According to PBEsol on HSE06 geometries, the Ba_Hf–V_O center in monoclinic HfO2 (charge +1, spin 1/2, on the O site with 3 Hf at a mean 2.08 Å, about C1 symmetry, nucleus: Hf with 7 O at 2.01 to 2.27 Å, 4.07 Å from the atom with the most spin) (remark: this charge is never the stable one; the isotropic part lacks core polarization) has an isotropic ¹⁷⁷Hf hyperfine coupling a of 2.56 MHz and an axial ¹⁷⁷Hf hyperfine coupling b (A∥ = a + 2b) of 1.22 MHz.
At the DFT-r2SCAN level, the Al_Ga–Li_Ga center in β-Ga2O3 (C2/m, monoclinic) (charge -2, on the Ga site with 6 O at 1.94 to 2.07 Å, atom: O with 1 Ga at 1.79 Å, 1 Al at 1.80 Å and 1 Li at 2.03 Å, 1.8 Å from the defect) shows a Bader charge of O (ground state) of -1.44 e and a change in the Bader charge of O (from the perfect crystal) of -0.14 e.
According to r2SCAN on r2SCAN+rVV10 geometries, an In atom (in C2H6InO; bonded to O and C, and to 2 O of the surface) of the adsorbed product of the step O-InEt2* + H2O → O-InEt(OH)* + C2H6 (earlier: InEt3 binds at O-H and loses Et as C2H6) on (0001)-oriented wurtzite-phase ZnO, surface-hydroxylated to 5.6 bridging OH groups/nm² (at a coverage of 0.92/nm²) (remark: the slab has an unscreened polarization field; the product may have lower forms) has a Bader charge of In (ground state) of 1.60 e, a Bader charge of In (with the core hole, counting its charge) of 1.98 e and an adsorbate's gain of Bader electrons with the core hole (which overstates the charge transfer) of 0.33.
At the DFT-HSE06 level, C on O's site near the interface of amorphous HfO2 on amorphous InGaZn4O7 (6.2 Å into the amorphous InGaZn4O7 from interface 1) (remark: one site in one model; one charge is only metastable; includes a wider rearrangement of the stack; an unsure charge correction; this method missed its lab check) shows a transition level above valence band of amorphous InGaZn4O7 (+6/+5) of 4.86 eV.
At the r2SCAN+rVV10 level, an m-ZrO2 (-101) slab in vacuum (P21/c, 8 cation layers) (NH3 uptake: 3 per 35 Å² per face) (remark: not checked against measurements) shows a mean cation Bader charge in cation layer 1 (counted from the surface, mean of both faces) of 2.63 e, a mean cation Bader charge in cation layer 2 (counted from the surface, mean of both faces) of 2.68 e, a mean cation Bader charge in cation layer 3 (counted from the surface, mean of both faces) of 2.67 e and a mean cation Bader charge in cation layer 4 (counted from the surface, mean of both faces) of 2.67 e.
According to PBEsol on HSE06 geometries, the Ti_Hf–H_i center in HfZrO4 (Pc, monoclinic) (polar orthorhombic phase, Hf and Zr in alternate (001) planes, charge 0, spin 1/2, about C1 symmetry, nucleus: O with 1 Ti at 2.08 Å, 2 Zr at 2.13 to 2.24 Å and 1 Hf at 2.21 Å, 2.08 Å from the atom with the most spin) has an isotropic ¹⁷O hyperfine coupling a of 3.23 MHz, an axial ¹⁷O hyperfine coupling b (A∥ = a + 2b) of -2.46 MHz, a quadrupole coupling eQVzz/h of ¹⁷O of -0.76 MHz and a net spin on the atom (in its Voronoi cell) of 0.020 electrons.
According to RPBE on rescaled rev-vdW-DF2 geometries, outward diffusion of N at the Ni/Si-terminated NiSi(010) surface (axes b < a < c, the most weakly bound atom of an adsorbed layer of 5.2 N atoms/nm² (3 per cell), with the others left on the surface, from its most stable site 2.15 to 4.3 Å deep to that up to 2.15 Å deep) (remark: not checked against measurements; not the effective barrier, as the route passes a lower minimum that would trap the atom) has an energy of the saddle point relative to the starting site (without zero-point energy) of 1.00 eV.
According to r2SCAN+rVV10, the reaction Si-O + H2 → Si-H + H-O of one molecule with one Si-O bond in glassy SiO_x at x = 1.75 (Si40O70 structural model) (at one 1.63 Å bond picked as typical, with the attacked Si bonded to 3 O and 1 Si, and the leaving O to 2 Si at an angle of 144° to the bond, at the transition state) (remark: the glass is a bond-switching model) has a Bader charge of the attacked Si of 2.59 e, a Bader charge of the leaving O of -1.50 e, a Bader charge of the molecule's attacking H of -0.62 e and a Bader charge of the transferred H of 0.56 e.
At the PBEsol on rescaled r2SCAN geometries level, one H atom captured by the Si monovacancy in MoSi2 (I4/mmm, tetragonal) (H with 1 Mo and 4 Si neighbors, including Si vacancy formation, chemical potentials from gaseous H2 for H and the pure element for Si) (remark: not checked against measurements; vacancy energies converge slowly with the cell's size in this crystal) shows a solution energy (without zero-point energy) of 2.07 eV and a solution energy (with zero-point energy from r2SCAN) of 2.09 eV.
According to r2SCAN+rVV10 on rescaled rev-vdW-DF2 geometries, a single iridium atom substituted into the palladium lattice 1.9 Å beneath the (100) face (remark: the same calculation in rev-vdW-DF2 missed its lab check on pure metals) has a substitution energy (Ir taken from solid Ir, Pd returned to solid Pd) of 0.39 eV and a segregation energy (from the like site 3.9 Å deep, negative if this site is favored) of 0.04 eV.
At the rev-vdW-DF2 level, the band of the Hf-Cl stretch of Cl bonded to Hf (2 modes per cell) at the reacting site after the step O-HfCl3* + MeNH2 → O-HfCl2(NHMe)* + HCl (earlier: HfCl4 binds at O-H and loses Cl as HCl) on (101) surface of α-cristobalite SiO2 with 4.9 Q³ silanols/nm² (supercell cross-section 1.6 nm²) (remark: not checked against measurements; the product may have lower forms; less sure, as it couples to atoms that were held) shows an infrared intensity (per cell, field normal to the surface) of 27 km/mol.
According to DFT-r2SCAN, F_i in anosovite-type Ta3N5 (remark: the guest may have taken a host atom's site) has a Bader charge of the F atom (defect charge +5) of -0.79 e.
According to DD-r2SCAN, the Zr_Al–H_i center in α-Al2O3 (R-3c, rhombohedral) (energetically preferred configuration in each charge state) (remark: not checked against measurements) has a lowest principal value of the elastic dipole (positive if it expands the crystal) (charge 0) of 15.2 eV, a middle principal value of the elastic dipole (positive if it expands the crystal) (charge 0) of 27.0 eV and a highest principal value of the elastic dipole (positive if it expands the crystal) (charge 0) of 27.0 eV.
According to DFT-r2SCAN, Al on Ga's site next to interstitial N in wurtzite GaN (P63mc) (charge +2, C1 symmetry, local vibrational mode: the 4th highest of 8, in a phonon gap) (remark: its lab check passed, but had no case like this) has a harmonic wavenumber of 520 cm-1, a harmonic wavenumber (¹⁵N in place of ¹⁴N at the defect's N) of 519 cm-1 and a harmonic wavenumber (¹⁵N in place of ¹⁴N at a nearby N) of 515 cm-1.
At the DD-PBE0 on HSE06 geometries level, the Al_Si–Al_Si center in 3C-SiC (3C polytype, charge -1, spin 1/2, about C2v symmetry, nucleus: Si with 4 C at 1.85 to 1.89 Å, 3.57 Å from the atom with the most spin, mean of 4 alike) shows a net spin on the atom (in its Voronoi cell) of -0.001 electrons.
At the DFT-r2SCAN level, an O atom (bonded to 1 In and 3 Zn; 2.93 Å from the defect) at interstitial H (charge -1; as H on metal; nearest metals Zn at 1.6 Å, In at 1.9 Å, Zn at 2.2 Å, Zn at 3.1 Å and In at 3.2 Å) in amorphous In-Zn-O with In:Zn = 1:5 (remark: not checked against measurements; a learned potential made the glass; usually not the lowest form at this charge; includes a lasting rearrangement of the glass; without the cell's charged background, about 0.2 eV higher per unit of positive charge; with the core hole its sign may differ) shows an initial-state O 1s binding-energy shift (relative to its element's mean in the defect-free film) of -0.29 eV and an initial-state O 1s binding-energy shift (relative to the same atom without the defect) of -0.28 eV.
According to r2SCAN ΔSCF, an In atom (neighbours O at 2.04, 2.12, 2.12, 2.19 and 2.19 Å; nearest metal Ga at 3.17 Å; 1.83 Å from the defect) at an O vacancy (charge +2; the missing O was bonded to 2 In and 2 Zn; nearest metals In at 1.8 Å, Zn at 2.0 Å, Zn at 2.3 Å, In at 3.0 Å and Ga at 3.3 Å) in amorphous In-Ga-Zn oxide (In:Ga:Zn = 2:3:1) (remark: not checked against measurements; a learned potential made the glass; without the cell's charged background, about 0.2 eV higher per unit of positive charge) has a core-level In 3d binding-energy shift (relative to its element's mean in the defect-free film) of -0.25 eV.
According to HSE06 on r2SCAN geometries, an O atom (bonded to 3 Ga; 2.90 Å from the defect) at interstitial H (charge -1; as H on metal; nearest metals Ga at 1.6 Å, Ga at 2.3 Å, Ga at 2.8 Å, Ga at 2.9 Å and Zn at 3.0 Å) in amorphous Ga-Zn-O with Ga:Zn = 5:1 (remark: such values missed their lab check; a learned potential made the glass; usually not the lowest form at this charge) has a quadrupole coupling C_Q of ¹⁷O of 6.31 MHz.
According to rev-vdW-DF2//r2SCAN+rVV10, the reaction HF(g) → F(surface) + 1/2 H2(g) on iridium (100) surface, bare before adsorption, with 13.6 × 10¹⁴ F atoms/cm² adsorbed (1.18 nm^2 surface supercell) (remark: r2SCAN+rVV10 missed its lab check) has a mean reaction energy (from zero up to this coverage) of 0.21 eV.
According to DFT-r2SCAN, vacancy-assisted osmium migration in MoN (Pnma, orthorhombic) (on the Mo site, paired with a V_Mo, axes b < c < a, rich limits from the pure elements or spontaneous vacancy formation, competing phases ignored) (remark: this method missed its lab check; the perfect host can distort, which makes this less sure; diffusion in real samples may be far faster) has an activation energy of diffusion with equilibrium vacancies (Mo-rich) of 3.52 eV and an activation energy of diffusion with equilibrium vacancies (N-rich) of 2.50 eV.
According to DFT-r2SCAN, antipolar orthorhombic (Pbca) ZrO2 with La on 6.25% of the cation sites and Mo on 3.12% of the cation sites (stress-free, one quasi-random Zr29La2MoO64 cell) (remark: not checked against measurements) has a shortest edge of the pseudocubic cell of 5.085 Å, a middle edge of the pseudocubic cell of 5.134 Å and a longest edge of the pseudocubic cell of 5.292 Å.
According to DFT-r2SCAN, He_i in Mo3Al (Pm-3n, cubic) (another low-energy site, He coordinated by 3 Mo and 1 Al, 1.68 Å from the closest ideal Al lattice site) has a Bader charge of He of -0.21 e and a Bader volume of He of 3.7 Å³.
According to DFT-r2SCAN, W substituting on the Al site at the (211) twin interface in the θ phase CuAl2 (areal solute density 1/0.74 nm⁻²) (remark: not checked against measurements) has a Rice-Wang change in the work of separation per solute atom (negative if embrittling) (solute at its most stable site on either fracture surface) of 0.66 eV, a change in the work of separation per area (solute at its most stable site on either fracture surface) of 0.14 J/m² and a free-surface segregation energy from a substitutional site in bulk CuAl2 (negative if bound) (solute at its most stable site on either fracture surface) of -0.16 eV.
At the DFT-r2SCAN level, Bi on Si's site in Si2N2O (Cmc21) (net spin 1 μB at charge -2 and 0 μB at charge -3, in a metastable form at charge -2) (remark: it has rearranged away from the named sites; one charge is never the lowest (negative U); the same atoms are lower as another defect; one vibration describes it poorly; such barriers missed their lab check, and real ones can be far lower) shows a classical capture barrier from the configuration-coordinate curves (electron capture at charge -2) of 0.43 eV, a Marcus capture barrier (electron capture at charge -2) of 0.04 eV and a Marcus capture barrier (hole capture at charge -3) of 1.78 eV.
According to PBEsol ΔSCF on r2SCAN+rVV10 geometries, a C atom (bonded to 3 H and N) of intact adsorbed HNEtMe on pristine Rh(111) (at a coverage of 1.01/nm²) (remark: its lab check passed, but had no case like this) has a core-level C 1s binding energy (from the Fermi level, calibrated to one measured line) of 285.41 eV.
At the r2SCAN+rVV10//rev-vdW-DF2 level, Pt(cyclo[CH2CH2CHCHCH2CHCHCH]) adspecies on the (111) surface of platinum (remark: the same calculation in rev-vdW-DF2 missed its lab check) shows a formation energy (against Pt(s), CH4(g) and H2(g)) of 7.36 eV.
According to r2SCAN+rVV10, Ti at the coincidence interface of Cu(111) with two sheets of graphene (solute density one per 0.66 nm², 12:13 coincidence cell, 16.1° rotation, graphene strained by -1.5% and -1.5%) (remark: not checked against measurements; an idealized interface, with no sites tried inside the graphene) has a free-surface segregation energy from a substitutional site in bulk Cu (negative if bound) (solute on the graphene fracture surface) of 3.40 eV.
According to DFT-HSE06, the Ga_Al–N_i center in wurtzite AlN (energetically preferred configuration in each charge state) (remark: not checked against measurements) has a transition level above the valence band top at a hydrostatic volume change of -1.5% (+3/+2) of 0.177 eV, a transition level above the valence band top at a hydrostatic volume change of +1.5% (+3/+2) of 0.266 eV, a transition level above the valence band top at -2% biaxial strain in the (001) plane (+3/+2) of 0.166 eV, a transition level above the valence band top at +2% biaxial strain in the (001) plane (+3/+2) of 0.286 eV, a transition level above the valence band top at -1% strain under uniaxial stress along [100] in the most favourable orientation (+3/+2) of 0.215 eV and a transition level above the valence band top at +1% strain under uniaxial stress along [100] in the most favourable orientation (+3/+2) of 0.230 eV.
At the LAK on r2SCAN geometries level, an O atom (bonded to 2 In and 2 Zn; to 1 In and 2 Zn without the defect; 2.77 Å from the defect) at interstitial H (charge -1; as H on metal; nearest metals In at 1.9 Å, In at 2.0 Å, Zn at 2.7 Å, In at 2.9 Å and In at 3.5 Å) in amorphous In-Zn-O with In:Zn = 5:1 (remark: such values missed their lab check; a learned potential made the glass; usually not the lowest form at this charge; includes a lasting rearrangement of the glass) shows a quadrupole coupling C_Q of ¹⁷O of -1.29 MHz.
According to ωB97M-V//ωB97X-D3(BJ), the gas-phase conversion of In(CH3)I2 to InI3 via protonolysis by HI with release of CH4 has a reaction enthalpy at 298 K of -139.2 kJ/mol, a Gibbs energy of reaction at 100 °C and 1 bar of -128.8 kJ/mol, a Gibbs energy of reaction at 200 °C and 1 bar of -125.8 kJ/mol, a Gibbs energy of reaction at 300 °C and 1 bar of -122.5 kJ/mol and a Gibbs energy of reaction at 400 °C and 1 bar of -119.2 kJ/mol.
According to optB88-vdW//rev-vdW-DF2, the reaction Ru(CH2CHCHCH2)(PhEt)* → Ru(CH2CHCHCH2)* + PhEt* on Ru(0001) precovered with 7.5 CO per nm² (1.59 nm² cell, PhEt: ethylbenzene) (remark: the same calculation in rev-vdW-DF2 missed its lab check on clean surfaces' barriers; an adsorbate's ring lies on the surface, and has nearly left its metal; an adsorbed state may be short-lived) has an activation barrier from the adsorbed reactant of 0.52 eV.
According to r2SCAN+rVV10, CH3COOH on the clean Cu(110) surface (molecular adsorbate, areal density 0.93 nm⁻²) has a net Bader charge on the adsorbate of -0.04 e and a work function change on adsorption of -0.85 eV.